DFT results

DFT-PBEsol run on Zn3CdS4 (P-43m) finished: formation energy from the elements = -0.77 eV per atom
DFT-PBEsol run on Bi₃SbSe₃Te₃ (No. 8) finished: cell parameter a = 19.85 Å, lattice parameter b = 4.223 Å, c lattice constant = 7.309 Å, crystallographic density Dx = 7.489 g/cm3, mean nearest-neighbor separation = 2.931 Å, cell angle beta (conventional cell) = 97.85 °
DFT-PBE run on Cu₂Cd(110) slab (No. 139), 8.7 Å film finished: electron work function = 4.51 eV
DFT-PBEsol run on KAg2SbTe4 (I-42m), (100) surface, 14.6 Å film finished: surface energy γ = 0.08 J/m2
DFT-r2SCAN run on NiSi (Pmmn), (100) surface, 8.8 Å film finished: mean nearest-neighbor separation = 2.292 Å, extent of the slab's atomic coordinates along the surface normal = 7.334 Å, minimum distance between any two atoms = 2.244 Å
PBE+D3(BJ) run on WSSe (No. 187), neutral sulfur-site vacancy, 24-atom cell, from the pure elements finished: formation energy = 3.73 eV
DFT-PBEsol run on CdMg₃Sn₄O₈, 2D sheet (remark: doubtful) finished: electron affinity χ = 3.49 eV
DFT-r2SCAN run on TiMg₂GeO₆ (No. 146) finished: crystallographic density Dx = 4.418 g/cm3, mean nearest-neighbor separation = 1.903 Å, cell parameter a = 5.009 Å, c lattice constant = 13.75 Å, average bond length from Ti to its 6 closest atoms = 1.978 Å, average bond length from Ge to its 6 closest atoms = 1.917 Å
DFT-PBEsol run on PtBaSi₃ (No. 107) finished: mean atomic volume = 19.2 Å3/atom
DFT-PBEsol run on ordered Hf₀.₂₅Zr₀.₇₅N(112̄0) slab (No. 187), 6.3 Å film finished: mean nearest-neighbor separation = 2.134 Å, extent of the slab's atomic coordinates along the surface normal = 4.644 Å, minimum distance between any two atoms = 2.060 Å
DFT-PBEsol run on Co₂Mg(101̄0) slab (No. 194), 12.3 Å film finished: calculated Eg = 0.00 eV
rVV10 run on NaCl-type ScC(001) slab, 4.6 Å film finished: mean density of states in a window of roughly ±0.2 eV centred on EF = 1.259 states/eV per atom
DFT (LDA) run on BiSbSeTe₂ (No. 6) finished: G_Hill = 23.97 GPa, VRH-averaged elastic modulus E = 59.60 GPa, ν (Hill average) = 0.243
LDA (VWN) run on TaOs2Al (Fm-3m), Ga substituting for Al, 1 in 8 finished: mean density of states in a window of roughly ±0.4 eV centred on EF = 0.076 states/eV per atom
vdW-DF-C09 run on WC-type WN(112̄0) slab, 10.0 Å film finished: mean density of states in a window of roughly ±0.2 eV centred on EF = 0.489 states/eV per atom
DFT (LDA) run on Al₂Mg (No. 164), neutral magnesium-site vacancy, 27-atom cell finished: mean radial shift ⟨Δr⟩ of the defect's first neighbours (negative if inward) = -0.038 Å, largest atomic shift in the host crystal = 0.062 Å
DFT-PBEsol run on ordered Mg₀.₅Zn₀.₅Se(112̄0) slab (No. 160), 6.1 Å film finished: electron affinity χ = 3.55 eV
DFT-HSE06 run on ordered Cd₀.₇₅Hg₀.₂₅Se (No. 7) finished: calculated Eg = 1.09 eV
DFT-PBEsol run on PtLi₂F₆ (No. 136) finished: formation energy from the elements = -2.15 eV per atom
DFT-r2SCAN run on LaNaOSe(112̄0) slab (No. 160), 12.0 Å film finished: ionization energy = 4.25 eV
DFT-PBEsol run on HfZrNbN3 (P3m1), (11-20) surface, 9.5 Å film finished: electron work function = 3.21 eV
WC run on CSi₇(010) slab (No. 8), 9.1 Å film finished: electron work function = 4.87 eV
DFT-PBE run on AuPd (No. 129), substitutional copper on the palladium site, 1 in 16 (remark: doubtful) finished: substitutional energy = -0.17 eV
GFN1-xTB (tight binding) run on ordered Si₀.₅Ge₀.₅ (No. 24), substitutional indium on the silicon site (site 2 of 2), 1 in 16 finished: calculated occupied-unoccupied gap = 0.000 eV
PET-OMAD-S (machine-learned potential) run on LuScAu2Sn2 (P-4m2) finished: mean atomic volume = 22.8 Å3/atom
PET-OMat-S (machine-learned potential) run on ordered Ta₀.₅Nb₀.₅N (No. 187) finished: mean atomic volume = 11.0 Å3/atom
DFT-PBEsol run on NbTa₂C₃ (No. 164), substitutional nitrogen on the carbon site (next to 3 Nb and 3 Ta), 1 in 12 (remark: doubtful: the k-mesh, or the interpolation on it, may be too coarse) finished: mean density of states in a window of roughly ±0.4 eV centred on EF = 0.307 states/eV per atom
DFT-PBEsol run on GeC₃Si₆ (No. 8) (remark: doubtful: the cell and its end members may not have kept one structure) finished: mixing energy relative to Ge₂Si₃ and C₂Si₃ in the Cm structure = -69.41 meV per atom
PET-MAD-S 1.6+D3(BJ) (machine-learned potential) run on ordered Ta₀.₅Nb₀.₅P₂ (No. 8), substitutional tin on the niobium site, 1 in 6 finished: substitutional energy = 3.78 eV
PET-MAD-S 1.6 (machine-learned potential) run on ordered Hf₀.₈Ti₀.₂C(100) slab (No. 12), 9.3 Å film finished: surface energy γ = 4.23 J/m2
revPBE run on ordered Zr₀.₅Hf₀.₅N(110) slab (No. 123), 11.3 Å film finished: mean density of states in a window of roughly ±0.2 eV centred on EF = 0.318 states/eV per atom
DFT-r2SCAN run on RbBH₄, (001)-oriented slab, about 10 Å thick (on the ordered crystal's own axes), with F for the outermost H finished: ionization energy = 6.58 eV